Compound	Symmetry	System	Theory	Remark	Result
ZrMnCu4	F-43m	-	PBEsol	-	density of states within about 0.4 eV of the Fermi level 0.939 states/eV per atom; spin polarisation near the Fermi level -51.16 %; largest spin moment on one atom 3.497 μB; magnetocrystalline anisotropy (positive for an easy axis) 0.000 meV/atom; magnetocrystalline anisotropy per volume (positive for an easy axis) 0.000 MJ/m³; orbital moment of the most magnetic element 0.018 μB
BaMg6Ga4	P-6m2	neutral Mg-on-Ga antisite (9-fold site), 33-atom cell	r²SCAN	-	density of states within about 0.4 eV of the Fermi level 0.318 states/eV per atom
LaZn2In	Pmma	-	WC	-	density of states within about 0.4 eV of the Fermi level 0.488 states/eV per atom
Cu3Ge	P63/mmc	Ni substituting for Cu, 1 in 18	r²SCAN	-	density of states within about 0.4 eV of the Fermi level 0.302 states/eV per atom
Pt7Ge	Fm-3m	neutral Pt vacancy defect (next to 12 Pt), 32-atom cell	r²SCAN+rVV10	-	density of states within about 0.4 eV of the Fermi level 0.899 states/eV per atom
Y3Ag2Si4	C2/m	neutral Ag vacancy defect, 27-atom cell	r²SCAN	-	density of states within about 0.4 eV of the Fermi level 0.341 states/eV per atom
GeSi9C2	Pmm2	neutral Si vacancy defect (site 6 of 9), 48-atom cell	r²SCAN	-	density of states within about 0.4 eV of the Fermi level 0.093 states/eV per atom
Ca3FeO4	Pm-3m	-	AM05	-	density of states within about 0.4 eV of the Fermi level 0.402 states/eV per atom; spin polarisation near the Fermi level -99.79 %; largest spin moment on one atom 3.475 μB
SrPd2SnAs	Fmm2	-	r²SCAN	-	density of states within about 0.4 eV of the Fermi level 0.440 states/eV per atom
NaNi2In2	P-1	-	HISS	-	density of states within about 0.4 eV of the Fermi level 0.333 states/eV per atom
CaPt3Al2	P6/mmm	-	BEEF-vdW	-	density of states within about 0.4 eV of the Fermi level 0.289 states/eV per atom
NaCl-type PuBi	-	substitutional Y impurity at the Pu site, 1 in 16	r²SCAN	-	density of states within about 0.4 eV of the Fermi level 1.223 states/eV per atom; spin polarisation near the Fermi level 93.47 %; net spin moment of the cell 75.17 μB; largest spin moment on one atom 5.163 μB
Hf2CrIn	P4/mmm	neutral O interstitial, 32-atom cell	r²SCAN	-	density of states within about 0.4 eV of the Fermi level 0.601 states/eV per atom
Zr2PdPtGe2	Pmc21	-	r²SCAN	-	density of states within about 0.4 eV of the Fermi level 0.253 states/eV per atom; energy of mixing from ZrPtGe and ZrPdGe in the Pnma structure -5.158 meV/atom
Fe2NiTe2	-	substitutional vanadium impurity at the Fe site in a sheet, 1 in 8	LDA	-	density of states within about 0.4 eV of the Fermi level 0.818 states/eV per atom; spin polarisation near the Fermi level -24.89 %; net spin moment of the cell 14.84 μB; largest spin moment on one atom 2.394 μB
Ti12Hf3In	Imm2	-	SCAN+rVV10	-	density of states within about 0.4 eV of the Fermi level 1.158 states/eV per atom
SrMo8C9	R3m	far pair	LAK	-	density of states within about 0.4 eV of the Fermi level 0.438 states/eV per atom
TaFeIrAl	I-4m2	substitutional Sn impurity at the Al site, 1 in 8	r²SCAN	-	density of states within about 0.4 eV of the Fermi level 0.368 states/eV per atom; net spin moment of the cell 0.000 μB; largest spin moment on one atom 2.035 μB
Ca2Pt3PdZn4	P-4m2	Li substituting for Zn (site 2 of 3), 1 in 16	r²SCAN+D3(BJ)	-	density of states within about 0.4 eV of the Fermi level 0.291 states/eV per atom
W3ReS2Se6	Pm	neutral W vacancy (site 1 of 3), 24-atom cell	r²SCAN+rVV10	-	density of states within about 0.4 eV of the Fermi level 0.436 states/eV per atom
WAl12	Im-3	substitutional Ti impurity at the Al site, 2.08% Ti	PBEsol	-	density of states within about 0.4 eV of the Fermi level 0.368 states/eV per atom
Zr2Ta4C5Si	Pm	substitutional Mn impurity at the Ta site (6-fold site), 1 in 8	r²SCAN	-	density of states within about 0.4 eV of the Fermi level 0.310 states/eV per atom; spin polarisation near the Fermi level 6.36 %; net spin moment of the cell 3.681 μB; largest spin moment on one atom 3.712 μB
In5NAs4	Imm2	substitutional Hg impurity at the In site (next to 2 N), 1 in 15	BEEF-vdW	-	density of states within about 0.4 eV of the Fermi level 0.273 states/eV per atom
SrYPb6	Fm-3m	-	optB88-vdW	-	density of states within about 0.4 eV of the Fermi level 0.516 states/eV per atom; shear modulus (Hill average) 13.49 GPa; Young's modulus (Hill average) 36.55 GPa; highest zone-centre vibration of the computed cell 130.1 cm⁻¹; Poisson's ratio (Hill average) 0.355; longitudinal speed of sound in a polycrystal 2.502 km/s
Ba4PdCuZn2	P-6m2	substitutional In impurity at the Pd site, 1 in 4	HSE06	-	density of states within about 0.4 eV of the Fermi level 0.708 states/eV per atom
Fe6Co2PdNi3	P2/m	-	LDA	-	density of states within about 0.4 eV of the Fermi level 1.303 states/eV per atom; spin polarisation near the Fermi level -3.24 %; largest spin moment on one atom 2.436 μB
Zr2Ta2MoC5	Cm	substitutional P impurity at the C site (next to 6 Ta), 1 in 15	vdW-DF	-	density of states within about 0.4 eV of the Fermi level 0.361 states/eV per atom
CaCo2B2N	I4/mmm	O substituting for N, 1 in 5	HSE06	doubtful: the cell isn't fully relaxed	density of states within about 0.4 eV of the Fermi level 0.243 states/eV per atom; spin polarisation near the Fermi level -25.90 %; net spin moment of the cell 16.63 μB; largest spin moment on one atom 2.004 μB
CaNiSb2	P4/nmm	neutral Sb vacancy defect (4-fold site), 32-atom cell	LDA	-	density of states within about 0.4 eV of the Fermi level 0.622 states/eV per atom
Mg3Y3PdCuAl	P3	neutral Y vacancy, 27-atom cell	HSE06	-	density of states within about 0.4 eV of the Fermi level 0.595 states/eV per atom
MgCo2P2	Fmmm	-	HSE06	-	density of states within about 0.4 eV of the Fermi level 0.337 states/eV per atom
TiNbV	P4/nmm	-	PBEsol	-	density of states within about 0.4 eV of the Fermi level 1.436 states/eV per atom